Calculated properties

| Formula | Case | Theory | Result |
|---|---|---|---|
| reactant complex of the gas-phase ligand exchange TiH(N(CH3)2)2Cl + SiH4 → TiH2(N(CH3)2)2 + SiH3Cl | singlet | ωB97X-D3(BJ) | Si-Cl distance (bond that the reaction forms) 3.51 Å; Si-Cl Mayer bond order (bond that the reaction forms) 0.03 |
| transition state of the gas-phase ligand exchange Co(tmeda)Cl2 + SiH2Cl2 → CoH(tmeda)Cl + SiHCl3 | quartet path; tmeda: tetramethylethylenediamine | ωB97X-D3(BJ) | Si-Cl distance (forming bond) 2.18 Å; Si-Cl Mayer bond order (forming bond) 0.88 |
| gas-phase addition Mo((CH3)3CN)2Cl2 + SiH2Cl2 → Mo(SiH2ClNC(CH3)3)((CH3)3CN)Cl3 | - | ωB97X-D3(BJ) | Si-Cl distance (broken bond, in the product) 4.06 Å; Si-Cl Mayer bond order (broken bond, in the product) 0.00; Mo-Cl distance (new bond in the product) 2.37 Å; Mo-Cl Mayer bond order (new bond in the product) 1.07; Si-N distance (new bond in the product) 1.74 Å; Si-N Mayer bond order (new bond in the product) 0.96 |
| exit-channel complex of the gas-phase RhH2Cl + SiH4 → RhH3 + SiH3Cl ligand exchange | singlet | ωB97X-D3(BJ) | Si-Cl distance (bond that the reaction forms) 2.05 Å; Si-Cl Mayer bond order (bond that the reaction forms) 1.17 |
| the transition state of the gas-phase protolysis SiH2Cl2 + H2 → SiH3Cl + HCl | singlet path | ωB97X-D3(BJ) | Si-Cl distance (breaking bond) 2.44 Å; Si-Cl Mayer bond order (breaking bond) 0.62; H-H distance (breaking bond) 0.91 Å; H-H Mayer bond order (breaking bond) 0.46; Si-H distance (forming bond) 1.68 Å; Si-H Mayer bond order (forming bond) 0.43 |
| the transition state of the gas-phase ligand exchange CrO2Cl2 + SiH(CH3)3 → CrH(O)2Cl + SiCl(CH3)3 | singlet path | ωB97X-D3(BJ) | Si-Cl distance (forming bond) 2.46 Å; Si-Cl Mayer bond order (forming bond) 0.49 |